Computed values

* Ga₂Zn₂Sc in I4/mmm: DFT (LDA) (remark: doubtful: it includes the strain energy of another functional's geometry) formation energy -0.4 eV/atom